Computed values

compound & case & theory & remark & result \\
\hline
amorphous In-Zn-O with In:Zn = 5:1 & O atom (bonded to 3 In and 1 Zn; 3.85 Å from the defect) at interstitial H (charge -1; as a hydroxyl; nearest metals In at 2.6 Å, In at 2.7 Å, In at 2.7 Å, In at 3.0 Å and In at 3.1 Å) & HSE06 on r2SCAN geometries & such values missed their lab check; a learned potential made the glass; it may ionize in a larger cell; metals trap two of the electrons, and in HSE06 such forms are almost never as stable as charge +1; includes a lasting rearrangement of the glass & NQCC C_Q for ¹⁷O -3.32 MHz \\
bare anatase TiO2(001) & etch step CH3Cl(g) → CH3 (on 1 O) + Cl (on 1 Ti), with the surface's Ti-O parted (CH3Cl breaking its C-Cl bond), 1.28 nm² cell & rev-vdW-DF2//r2SCAN+rVV10 & not checked against measurements; the surface is metastable, as it has a lower form & intrinsic activation energy (relative to the adsorbed reactant) 0.84 eV; transition-state energy vs. reactants at infinite separation 0.33 eV; transition-state energy relative to the final state, E$_{TS}$ − E$_{FS}$ 1.60 eV \\
amorphous Ga-Zn-O with Ga:Zn = 2:1 & O atom (bonded to 2 Ga and 1 Zn; 2.47 Å from the defect) at an O vacancy with two H 3.4 and 5.8 Å away (charge +2; as one H on metal and a hydroxyl; the missing O was bonded to 2 Ga and 1 Zn; the metals nearest to the vacant site are Ga at 1.7 Å, Ga at 2.0 Å, Zn at 2.2 Å, Ga at 3.3 Å and Zn at 3.4 Å) & r2SCAN & not checked against measurements; a learned potential made the glass; includes a lasting rearrangement of the glass; without the cell's charged background, about 0.2 eV higher per unit of positive charge; with the core hole its sign may differ & O 1s binding energy shift in the initial-state approximation, relative to the O mean in the pristine film 0.04 eV; O 1s binding energy shift in the initial-state approximation, relative to the same atom without the defect 0.23 eV \\
clean GaSb(110) & etch step CH3F(g) → CH3 (on 1 Sb) + F (on 1 Ga) (CH3F breaking its C-F bond), 1.58 nm² supercell & HSE06-D3(BJ)//r2SCAN+rVV10 & its k-points omit Γ, so the gap may be too wide & calculated band gap of the thin slab before the reaction step, including surface states 1.67 eV; slab valence band maximum (VBM) including surface states, relative to vacuum, before reaction -5.24 eV; lowest unoccupied orbital energy of the initial slab on the absolute vacuum scale -3.57 eV; calculated thin-slab bandgap (transition state, surface states included) 1.65 eV; calculated band gap of the thin slab with adsorbed products, including surface states 1.60 eV \\
2H-aluminum nitride & O$_{N}$-Ge$_{Al}$ associate, charge -1, spin 1/2, about C1 symmetry, nucleus: N with 3 Al at 1.82 to 1.84 Å, 2.33 Å from the atom with the most spin & PBEsol on HSE06 geometries & this charge is never the stable one & ¹⁴N Fermi contact hyperfine constant 56.1 MHz; nitrogen-14 anisotropic hyperfine parameter (A∥ − a)/2 5.21 MHz; quadrupolar coupling constant C$_{Q}$ for nitrogen-14 0.75 MHz; net spin within the atom's Voronoi cell 0.125 electrons \\
rupture of the Hf-O bond in Hf(OH)$_{3}$-OY(OH)$_{2}$(H$_{2}$O), a doped or mixed HfO$_{2}$ cluster model, by HF (aq) & microsolvated by 3 extra waters, 1 mol/L etchant, metal binds the entering ligand first & ωB97M-V/SMD//B3LYP-D4 & this method missed its lab check; includes the metal's uptake of water; the metal may hold too few waters; forms with a further bridge, which can be much lower, were left out & electronic energy of the second transition state (Hf–O bond breaking with hydrogen transfer) with respect to the isolated reactants -159.1 kJ/mol \\
ZnF$_{2}$(110) surface & reaction Zn* + F* + Hdmae(g) → Zn(dmae)* + HF(g) (dmae = 2-dimethylaminoethoxide) at a top Zn atom (originally bonded to 5 F), surface unit cell of 1.65 nm² & rev-vdW-DF2//r2SCAN+rVV10 & not checked against measurements & energy change on ligand uptake -1.07 eV \\
hydroxylated α-cristobalite SiO$_{2}$(101) (single silanols, 4.9 OH/nm²) & reaction O-H* + SiH3Me → O-SiH2Me* + H2 (first ligand exchange), 1.63 nm² surface cell & HSE06-D3(BJ)//r2SCAN+rVV10 & not checked against measurements & E(pre-reaction complex) − E(surface) − E(gas-phase reactant) -0.37 eV; energy of reaction ΔE$_{r}$ (reactants and products both separated) -0.92 eV; E$_{rxn}$ at the preferred site among those considered (non-interacting reactants to non-interacting products) -1.07 eV; ΔE (separated reactants → adsorbed products, before desorption) -0.98 eV; desorption energy of the gas-phase product 0.06 eV \\
isolated Ge adatom on Mo(100) & - & RPBE & not checked against measurements & adatom adsorption energy, E$_{ads}$ = E(slab+atom) − E(slab) − E(atom) -5.390 eV \\
one Ga atom on free-standing monolayer 1H-MoSe2 with O in place of one Se of the upper face & - & r2SCAN+rVV10 & not checked against measurements & through-sheet diffusion barrier from above, starting at the landing site 3.62 eV; ΔE‡ for upward passage through the sheet, relative to the landing site on the lower face 3.06 eV \\
oxygen vacancy with incorporated nitrogen near the interface between amorphous HfO$_{2}$ and the amorphous InGa$_{3}$Zn$_{2}$O$_{8}$ beneath it & a-HfO$_{2}$ side of interface 1, d = 1.0 Å & r2SCAN & one site in one model; a metastable level in HSE06; the defect moves or rebonds away from this site; includes a wider rearrangement of the stack; the same calculation in HSE06 missed its lab check & defect level (+2/+1) above E$_{V}$ of a-InGa$_{3}$Zn$_{2}$O$_{8}$ 1.48 eV \\
bare Pt(111) substrate & ordered monolayer of the carboxylic acid C13H26O2 (R-COOH → RCOO* + ½ H2, R = dodecyl), areal density 4.28 nm⁻², 2-molecule supercell & rev-vdW-DF2 & this kind of calculation missed its lab check & adlayer thickness from the outermost atom of the uncoated surface to that of the adsorbates, disregarding hydrogen 14.0 angstrom \\